Calculated properties

- hexagonal Zr3Hf3Ge2P (#189): optB86b-vdW (remark: doubtful: it includes the strain energy of another functional's geometry) enthalpy of formation -0.89 eV/atom
- TiPtNiZn (I-4m2): r2SCAN+rVV10 enthalpy of formation -0.68 eV/atom
- orthorhombic La3Bi7 (#65): r2SCAN+SOC (remark: doubtful: it includes the strain energy of another functional's geometry) enthalpy of formation -0.71 eV/atom
- tetragonal Nb3MoAl4 (#107): TM enthalpy of formation -0.17 eV/atom
- orthorhombic BaSrNi4Zn6 (#38): r2SCAN enthalpy of formation -0.25 eV/atom
- TiTa3Nb2Ge3 (R3): MS1 enthalpy of formation -0.01 eV/atom
- Al4SeS3Cl4 (P3m1): rev-vdW-DF2 enthalpy of formation -1.38 eV/atom
- rhombohedral Y3Au2Al7 (#166): SCAN (remark: doubtful: it includes the strain energy of another functional's geometry) enthalpy of formation -0.74 eV/atom
- tetragonal HfTiIr2Ni4Ge4 (#107): r2SCAN+rVV10 enthalpy of formation -0.38 eV/atom
- FeCu2Al4 (R-3m): SevenNet-0 (machine-learned potential) enthalpy of formation -0.28 eV/atom
- monoclinic MgGaAs (#5): r2SCAN enthalpy of formation -0.43 eV/atom
- tetragonal Al2S2Se (#109): rSCAN enthalpy of formation -1.20 eV/atom
- tetragonal WRh8 (#139): r2SCAN+D3(BJ) enthalpy of formation -0.15 eV/atom
- monoclinic Co4Al5Si (#12): r2SCAN-L (remark: doubtful: it includes the strain energy of another functional's geometry) enthalpy of formation -0.45 eV/atom
- hexagonal Mo2Ru3Ni (#187): r2SCAN (remark: doubtful) enthalpy of formation 0.13 eV/atom
- orthorhombic Ag2HgGeS2Se2 (#42): PBEsol enthalpy of formation -0.20 eV/atom
- monoclinic Pb4CdSe2Te3 (#8): HSE06 enthalpy of formation -0.49 eV/atom
- monoclinic HfTi2Te5Se (#9): HSE06+D3(BJ) (remark: doubtful: it includes the strain energy of another functional's geometry) enthalpy of formation -0.92 eV/atom
- CdZn3Se2Te2 (Cm): r2SCAN+D3(BJ) enthalpy of formation -0.64 eV/atom
- In5AsSb4 (R-3m): HSE06 (remark: doubtful: it includes the strain energy of another functional's geometry) enthalpy of formation -0.01 eV/atom
- tetragonal Nb2VAu2 (#139): PBEsol enthalpy of formation -0.14 eV/atom
- orthorhombic CrOCl (#59), sheet, 1 layer: r2SCAN (remark: doubtful: it includes the strain energy of another functional's geometry) enthalpy of formation -1.99 eV/atom
- triclinic ZrTi3Ta6Si8 (#1): MACE-MPA-0 (machine-learned potential) enthalpy of formation -0.69 eV/atom
- Hf3SnO8 (P2): r2SCAN enthalpy of formation -3.39 eV/atom